Computed values

[DD-r²SCANH with spin-orbit coupling] ScSb3Te6 [R-3m]: calculated band gap = 0.80 eV
[r²SCAN] Cu3Au3Nb2Se8 [R3m], temperature: 300: lattice thermal conductivity in its best direction at 300 K by the Boltzmann equation in r2SCAN = 0.64 W/(m K), mean lattice thermal conductivity with one isotope of each element at 300 K by the Boltzmann equation in r2SCAN = 0.57 W/(m K), share of the heat-carrying phonons' scattering that is by four-phonon collisions at 300 K by the Boltzmann equation in r2SCAN = 29.7 %, free path beyond which half of the heat is carried at 300 K by the Boltzmann equation in r2SCAN = 20.0 nm, lattice thermal conductivity along a at 300 K by the Boltzmann equation in r2SCAN = 0.54 W/(m K), lattice thermal conductivity along b at 300 K by the Boltzmann equation in r2SCAN = 0.54 W/(m K)